{"compound": "aluminum orthoarsenate", "space_group": "P3_121, #152", "method": "DFT-r2SCAN", "formation enthalpy [eV atom⁻¹]": -2.17, "experimental value": "formation enthalpy = -1431.1 kJ/mol, or -2.4721 eV/atom (298.15 K)"}
{"compound": "LiLaBi2", "space_group": "P4/nmm, #129", "system": "neutral vacant La site, under lanthanum-rich conditions", "method": "r2SCAN+rVV10", "formation energy [eV]": 5.24}
{"compound": "tetradymite-type Hf2PTe2", "space_group": "R-3m, #166", "method": "r2SCAN+rVV10", "atomic volume [Å^3/atom]": 24.7}
{"compound": "LuThIr4", "space_group": "F-43m, #216", "method": "DFT-r2SCAN", "magnetization M [μB/atom]": 0.00}
{"compound": "calcium tellurite", "space_group": "P2_1, #4", "method": "DFT-r2SCAN", "density ρ [g/cc]": 4.17, "E_hull (compound itself excluded from the hull) [meV atom⁻¹]": 16, "cohesive energy of the solid [eV atom⁻¹]": 4.69}
{"compound": "MgTa2N3", "space_group": "P6_3/mcm, #193", "system": "F interstitial", "method": "the study of a defect (r2SCAN, against HSE06's band edges)", "defect formation energy for a midgap Fermi level, minimized over the allowed atomic chemical potentials [eV]": 6.17, "interstitial E_f at E_F = E_g/2 (elemental chemical potential) [eV]": 1.39}
{"compound": "Fe5RhGa6", "space_group": "Cmmm, #65", "method": "DFT-r2SCAN", "elastic shear modulus [GPa]": 64, "elastic modulus (E) [GPa]": 167}
{"compound": "Li2SrI4", "space_group": "Cmmm", "system": "(221) surface", "method": "r2SCAN+rVV10", "E_surf [J/m²]": 0.23}
{"compound": "Ag16Ga8B8Se31S(1 0 -1) slab", "space_group": "P1, #1", "method": "DFT-r2SCAN", "E_surf [J/m²]": 0.29}
{"compound": "titanium orthosilicate", "space_group": "F-43m, #216", "system": "N interstitial", "method": "DFT-r2SCAN", "remark": "with one O atom pushed out of its site, with the framework broken", "E_b of one added N atom [eV]": -3.48}
{"compound": "Ca2AlTiSi2O9F", "space_group": "P1, #1", "method": "DFT-HSE06", "calculated minimum vertical gap between the valence and conduction bands [eV]": 5.29}
{"compound": "La24ScTi7O48", "space_group": "Cm", "method": "DFT-HSE06", "remark": "the magnetic order is undecided", "magnetization M [μB/atom]": 0.01}
{"compound": "tetragonal iron hemiboride", "space_group": "I4/mcm, #140", "method": "DFT-r2SCAN", "crystal elongation from the Wulff construction": 1, "Wulff shape flatness": 1.07, "Wulff-averaged surface energy [J/m²]": 2.654, "nanoparticle formation energy (size 5 nm) [eV atom⁻¹]": -0.054, "particle sphericity from the Wulff construction": 0.96}
{"compound": "La3BeScS7", "space_group": "P63", "system": "(11-21) surface", "method": "DFT-r2SCAN", "E_surf [J/m²]": 0.64}
{"compound": "Rb5As2Br2", "space_group": "Cmce, #64", "method": "r2SCAN+rVV10", "elastic shear modulus [GPa]": 8, "elastic modulus (E) [GPa]": 20}
{"compound": "Li2TaO3", "space_group": "Immm, #71", "method": "r2SCAN+rVV10", "elastic shear modulus [GPa]": 110, "elastic modulus (E) [GPa]": 269}
{"compound": "YHf2N3(10-12) slab", "space_group": "P-3m1, #164", "method": "DFT-r2SCAN", "H adsorption energy (r2SCAN) [eV]": -0.66}
{"compound": "UNiGa5", "space_group": "P4/mmm, #123", "method": "DFT-r2SCAN", "largest site-resolved magnetic moment [μ_B]": 2.15, "saturation magnetic polarisation J_s [T]": 0.00, "absolute DOS spin polarization at E_F [%]": 0.00, "energetic preference for ferromagnetism over the lowest-lying alternative ordering [meV per magnetic atom]": -117}
{"compound": "Ba3In2O6(0 0 1) slab", "space_group": "I4/mmm, #139", "system": "against: water", "method": "band alignment in DD-RSH-CAM (as a correction to r2SCAN)", "conduction-band margin for HER at pH 7 from DD-RSH-CAM [eV]": 1.55, "VBM depth below the O₂/H₂O level at pH 7 (DD-RSH-CAM) [eV]": 0.37, "lesser of the H₂ and O₂ evolution margins in neutral water calculated with DD-RSH-CAM [eV]": 0.37}
{"compound": "La4Mg", "space_group": "I4/mmm, #139", "method": "DFT-r2SCAN", "elastic shear modulus [GPa]": 19, "elastic modulus (E) [GPa]": 46}
{"compound": "Zn2Sn2SbP3", "space_group": "C2, #5", "system": "F interstitial", "method": "the study of a defect (r2SCAN+rVV10, against HSE06's band edges)", "defect formation energy for a midgap Fermi level, minimized over the allowed atomic chemical potentials [eV]": 1.00, "interstitial E_f at E_F = E_g/2 (elemental chemical potential) [eV]": -2.77}
{"compound": "Sc2GeTe4", "space_group": "R-3m, #166", "method": "DD-r2SCANH with spin-orbit coupling", "DD-r2SCANH minimum direct gap minus fundamental gap [eV]": 0.17}
{"compound": "Ge6SiO8", "space_group": "P6_3mc, #186", "method": "DFT-r2SCAN", "magnetization M [μB/atom]": 0.00}
{"compound": "Ag3ZrTe4", "space_group": "P-43m", "system": "(211) surface", "method": "r2SCAN+rVV10", "E_surf [J/m²]": 0.52}
{"compound": "Li2HgSiSe4", "space_group": "Pmn2_1, #31", "method": "r2SCAN+rVV10", "elastic shear modulus [GPa]": 15, "elastic modulus (E) [GPa]": 39}
{"compound": "Ta4GaB", "space_group": "P4/mcc", "system": "(101) surface", "method": "DFT-r2SCAN", "E_surf [J/m²]": 3.04}
{"compound": "HfNbO4", "space_group": "I4_1md, #109", "method": "a learned potential, on slabs that it relaxed and DFT didn't", "⟨γ⟩_Wulff (MLIP-relaxed slabs, not DFT-relaxed) [J/m²]": 1.32, "fractional contribution of the dominant facet family to the Wulff surface area, using MLFF-relaxed rather than DFT-relaxed slabs [%]": 56, "equilibrium crystal shape (ECS) flatness (slabs relaxed by ML potential, not DFT)": 1, "elongation of the Wulff polyhedron based on surface slabs relaxed by a machine-learned force field instead of DFT": 1.497, "Wulff shape sphericity (MLIP-relaxed slabs, no DFT relaxation)": 0.90}
{"compound": "NdCuOTe", "space_group": "P4/nmm, #129", "method": "DFT-HSE06", "formation enthalpy [eV atom⁻¹]": -1.99}
{"compound": "Bi3Ge6WO18", "space_group": "P1, #1", "method": "DFT-r2SCAN", "remark": "the magnetic order is undecided", "largest site-resolved magnetic moment [μ_B]": 0.30, "saturation magnetic polarisation J_s [T]": 0.03, "energetic preference for ferromagnetism over the lowest-lying alternative ordering [meV per magnetic atom]": 0.0}
{"compound": "Ag2HgGeTe3Se", "space_group": "Cm, #8", "method": "DFT-HSE06", "calculated minimum vertical gap between the valence and conduction bands [eV]": 0.52, "bandgap calculated with spin–orbit coupling (SOC) [eV]": 0.35}
{"compound": "Zr5GeSb3", "space_group": "P6_3/mcm, #193", "method": "DFT-r2SCAN", "crystal elongation from the Wulff construction": 1, "Wulff shape flatness": 1, "fractional area of the dominant set of symmetry-equivalent faces on the Wulff polyhedron [%]": 48, "Wulff-averaged surface energy [J/m²]": 1.22, "nanoparticle formation energy (size 5 nm) [eV atom⁻¹]": -0.685, "particle sphericity from the Wulff construction": 0.93}
{"compound": "Gd3YO6", "space_group": "R-3, #148", "method": "DFT-HSE06", "formation enthalpy [eV atom⁻¹]": -3.58}